Computed values

crystal & symmetry & method & remark & net magnetic moment [μB/atom] \\
\hline
Zr4FeAl2 intermetallic & Cmmm, no. 65 & r2SCAN meta-GGA & the magnetic order is undecided & 0.00 \\